With r²SCAN, we obtain for trigonal Pd-Cu-Zn compound Pd₃Cu₂Zn (P-3m1, no. 164) an unscreened plasma energy of the conduction electrons of 5.52 eV, a lowest principal unscreened plasma frequency of 5.46 eV, a plasmonic FOM (−Re ε/Im ε) at 633 nm of 0.45, a total solar absorptance of an opaque surface of 36 %, a T_vis of a 10 nm film of 25 % and a bandwidth of hyperbolic dispersion of 0.00 eV.
With r²SCAN, we obtain for tetragonal ScNi₂Ge₃ (scandium nickel germanide) (I4/mmm, no. 139) an unscreened plasma energy of the conduction electrons of 4.30 eV, a lowest principal unscreened plasma frequency of 3.67 eV, a lowest bulk plasmon energy of 16.97 eV, a total solar absorptance of an opaque surface of 43 %, a T_vis of a 10 nm film of 24 % and a bandwidth of hyperbolic dispersion of 0.00 eV.
Calculations on rhombohedral Ba-Ca-La-Au compound BaCa₂LaAu₄ (R-3m, no. 166) with r²SCAN yield an unscreened plasma energy of the conduction electrons of 4.03 eV, a lowest principal unscreened plasma frequency of 2.83 eV, a lowest bulk plasmon energy of 2.63 eV, a transparency window width above the plasmon energy of 0.00 eV, a plasmonic FOM (−Re ε/Im ε) at 633 nm of 1.2 and a total solar absorptance of an opaque surface of 40 %.
Calculations on TaW5Mo6 (Immm) with r²SCAN yield an unscreened plasma energy of the conduction electrons of 6.53 eV, a lowest principal unscreened plasma frequency of 6.36 eV, a lowest bulk plasmon energy of 12.35 eV, a plasmonic FOM (−Re ε/Im ε) at 633 nm of 0.05, a total solar absorptance of an opaque surface of 36 % and a T_vis of a 10 nm film of 19 %.
With r²SCAN, we obtain for rhombohedral Y-Mn-Ru compound Y₂MnRu₃ (R-3m, no. 166) an unscreened plasma energy of the conduction electrons of 3.75 eV, a lowest principal unscreened plasma frequency of 2.25 eV, a lowest bulk plasmon energy of 9.62 eV, a plasmonic FOM (−Re ε/Im ε) at 633 nm of 0.28, a total solar absorptance of an opaque surface of 35 % and a T_vis of a 10 nm film of 18 %.
With r²SCAN, we obtain for tetragonal Pd₁₂Bi₃Sb (palladium bismuth antimonide) (P4/mmm, no. 123) an unscreened plasma energy of the conduction electrons of 4.20 eV, a lowest principal unscreened plasma frequency of 3.96 eV, a lowest bulk plasmon energy of 13.39 eV, a plasmonic FOM (−Re ε/Im ε) at 633 nm of 0.20, a total solar absorptance of an opaque surface of 39 % and a T_vis of a 10 nm film of 16 %.
Calculations on trigonal NiPo₂ (P-3m1, no. 164) with r2SCAN+rVV10 yield an unscreened plasma energy of the conduction electrons of 5.40 eV, a lowest principal unscreened plasma frequency of 4.83 eV, a lowest bulk plasmon energy of 17.35 eV, a plasmonic FOM (−Re ε/Im ε) at 633 nm of 0.78, a total solar absorptance of an opaque surface of 32 % and a T_vis of a 10 nm film of 27 %.
With r²SCAN, we obtain for tetragonal Sc-Pd-In compound ScPdIn₂ (I4/mmm, no. 139) an unscreened plasma energy of the conduction electrons of 4.71 eV, a lowest principal unscreened plasma frequency of 4.66 eV, a lowest bulk plasmon energy of 11.68 eV, a plasmonic FOM (−Re ε/Im ε) at 633 nm of 0.42, a total solar absorptance of an opaque surface of 36 % and a T_vis of a 10 nm film of 25 %.
With r²SCAN, we obtain for cubic V-Co-Pd compound V₆CoPd (Pm-3, no. 200) an unscreened plasma energy of the conduction electrons of 3.02 eV, a lowest bulk plasmon energy of 11.24 eV, a plasmonic FOM (−Re ε/Im ε) at 633 nm of 0.51, a total solar absorptance of an opaque surface of 32 %, a T_vis of a 10 nm film of 14 % and an average interband ε₂ between 800 and 2500 nm of 73.
With r2SCAN+rVV10, we obtain for monoclinic La₄SbAs₂Se (P2/m, no. 10) an unscreened plasma energy of the conduction electrons of 3.19 eV, a lowest bulk plasmon energy of 0.97 eV, a transparency window width above the plasmon energy of 0.28 eV, a total solar absorptance of an opaque surface of 67 %, a T_vis of a 10 nm film of 48 % and a bandwidth of hyperbolic dispersion of 0.00 eV.
With r²SCAN, we obtain for orthorhombic Y-Ga compound YGa₄ (Imma, no. 74) an unscreened plasma energy of the conduction electrons of 4.97 eV, a lowest principal unscreened plasma frequency of 4.30 eV, a lowest bulk plasmon energy of 14.16 eV, a plasmonic FOM (−Re ε/Im ε) at 633 nm of 0.50, a total solar absorptance of an opaque surface of 27 % and a T_vis of a 10 nm film of 11 %.
Calculations on tetragonal Pd-Au-Al compound Pd₅Au₄Al₄ (I4/m, no. 87) with r²SCAN yield an unscreened plasma energy of the conduction electrons of 5.41 eV, a lowest principal unscreened plasma frequency of 5.08 eV, a lowest bulk plasmon energy of 15.84 eV, a plasmonic FOM (−Re ε/Im ε) at 633 nm of 0.59, a total solar absorptance of an opaque surface of 33 % and a T_vis of a 10 nm film of 31 %.